Formula  Symmetry  System  Method  Remark  Result
niobium(IV) sulfide (NbS2)  -  sheet  PBEsol  -  mean nearest-neighbour distance 2.461 angstrom; thickness between the outermost atoms 3.081 angstrom; cell length a 3.324 angstrom; average distance from the Nb site to its 6 nearest neighbors 2.461 angstrom
Ti3TaNb4Ru8  P4mm  biaxially strained by +1% in the (100) plane, cell otherwise fixed  r²SCAN  -  mean nearest-neighbour distance 2.687 angstrom; shortest Nb nearest-neighbour distance 2.705 angstrom; longest center-to-vertex distance in the Nb coordination polyhedron 3.438 angstrom
BiSbSe2Te  -  sheet  PBEsol  -  mean nearest-neighbour distance 2.916 angstrom; thickness between the outermost atoms 7.001 angstrom; cell length a 4.130 angstrom; average distance from the Bi site to its 6 nearest neighbors 2.953 angstrom
lithium metagallate (LiGaO2)  P4_12_12  with the lattice vectors of LiAlO2  PBEsol  -  mean nearest-neighbour distance 1.830 angstrom; average distance from the Ga site to its 4 nearest neighbors 1.834 angstrom
Zr2SSe3  -  sheet  LDA  -  mean nearest-neighbour distance 2.599 angstrom; thickness between the outermost atoms 3.174 angstrom; cell length a 7.352 angstrom; average distance from the Zr site to its 6 nearest neighbors 2.620 angstrom
iron dibromide (FeBr2)  -  sheet, under an in-plane biaxial strain of +2%  PBEsol  -  mean nearest-neighbour distance 2.588 angstrom; thickness between the outermost atoms 2.929 angstrom; shortest Fe nearest-neighbour distance 2.588 angstrom; longest center-to-vertex distance in the Fe coordination polyhedron 2.588 angstrom
In2Ga3Al3N8  Cm  +1.5% uniaxial strain along [001], other dimensions held  PBE  -  mean nearest-neighbour distance 1.956 angstrom; shortest In nearest-neighbour distance 2.114 angstrom; longest center-to-vertex distance in the In coordination polyhedron 2.168 angstrom
In3NPAs  P3m1  +4.5% biaxial strain in the (0001) plane, other dimensions held  PBE  -  mean nearest-neighbour distance 2.461 angstrom; shortest In nearest-neighbour distance 2.204 angstrom; longest center-to-vertex distance in the In coordination polyhedron 2.730 angstrom
EuMg2Sb2  P-3m1  with the lattice vectors of CaMg2Sb2  PBE  -  mean nearest-neighbour distance 2.945 angstrom; average distance from the Eu site to its 6 nearest neighbors 3.295 angstrom
LuCoTeSe  P3m1  with the lattice vectors of ScCoTeSe  LDA  -  mean nearest-neighbour distance 2.513 angstrom; average distance from the Lu site to its 7 nearest neighbors 2.815 angstrom
CdZnSe2  Cm  -2.4% biaxial strain in the (001) plane, other dimensions held  PBEsol  -  mean nearest-neighbour distance 2.455 angstrom; shortest Se nearest-neighbour distance 2.401 angstrom; longest center-to-vertex distance in the Se coordination polyhedron 2.602 angstrom
ordered GaP0.4As0.6  R3m  biaxially strained by -4.5% in the (0001) plane, cell otherwise fixed  PBEsol  -  mean nearest-neighbour distance 2.330 angstrom; shortest As nearest-neighbour distance 2.351 angstrom; longest center-to-vertex distance in the As coordination polyhedron 2.400 angstrom
ordered PtSi0.25Ge0.75  R3  with the lattice vectors of Ni4SiGe3  PBE  -  mean nearest-neighbour distance 2.421 angstrom; average distance from the Pt site to its 13 nearest neighbors 2.704 angstrom
LiH  Fm-3m  +1.6% uniaxial strain along [111], other dimensions held  PBEsol  -  mean nearest-neighbour distance 1.997 angstrom; shortest H nearest-neighbour distance 1.997 angstrom; longest center-to-vertex distance in the H coordination polyhedron 1.997 angstrom
molybdenum(IV) selenide (MoSe2)  -  sheet, uniaxially strained in-plane by +2%, normal to a shortest lattice vector  PBEsol  -  mean nearest-neighbour distance 2.515 angstrom; thickness between the outermost atoms 3.310 angstrom; shortest Mo nearest-neighbour distance 2.515 angstrom; longest center-to-vertex distance in the Mo coordination polyhedron 2.531 angstrom; in-plane strain perpendicular to the loading direction -0.395 %
GeWO5  Pmma  ε = +1.5% along [100], all other strain components zero  PBE  -  mean nearest-neighbour distance 1.903 angstrom; shortest Ge nearest-neighbour distance 1.865 angstrom; longest center-to-vertex distance in the Ge coordination polyhedron 2.012 angstrom
MoVS4  -  sheet, uniaxially strained in-plane by +1.6%, normal to a shortest lattice vector, remaining dimensions unchanged  PBEsol  -  mean nearest-neighbour distance 2.350 angstrom; thickness between the outermost atoms 3.030 angstrom; shortest Mo nearest-neighbour distance 2.386 angstrom; longest center-to-vertex distance in the Mo coordination polyhedron 2.391 angstrom
TiRuV4W2O20  Pm  ε = +2.4% along [001], all other strain components zero  PBE  -  mean nearest-neighbour distance 1.753 angstrom; shortest O nearest-neighbour distance 1.677 angstrom; longest center-to-vertex distance in the O coordination polyhedron 2.035 angstrom
Cs2CuAlCl6  P4/mmm  with the lattice vectors of Cs2CuAlBr6  PBE  -  mean nearest-neighbour distance 2.708 angstrom; Cl-site bond distance averaged over the first neighbor shell 2.551 angstrom
cubic SrTiO3  Pm-3m  +1.5% shear strain between [110] and [001]  PBEsol  -  mean nearest-neighbour distance 2.106 angstrom; shortest Sr nearest-neighbour distance 2.740 angstrom; longest center-to-vertex distance in the Sr coordination polyhedron 2.769 angstrom
MnFeAs  P-62m  biaxially strained by +1.5% in the (10-10) plane, cell otherwise fixed  PBE  doubtful: the result may have an error that comes from the set-up or the analysis  mean nearest-neighbour distance 2.447 angstrom
HfSiC2  Cm  +4.5% shear deformation between [010] and [100]  PBEsol  -  mean nearest-neighbour distance 1.957 angstrom; shortest Hf nearest-neighbour distance 2.104 angstrom; longest center-to-vertex distance in the Hf coordination polyhedron 2.221 angstrom
TiVGe2Si2  F222  on the lattice of TiTaGe2Si2  PBEsol  -  mean nearest-neighbour distance 2.580 angstrom; average distance from the V site to its 10 nearest neighbors 2.727 angstrom
disilver carbonate (Ag2CO3)  C2/m  with the lattice vectors of Na2CO3  PBEsol  -  mean nearest-neighbour distance 1.651 angstrom; Ag-site bond distance averaged over the first neighbor shell 2.724 angstrom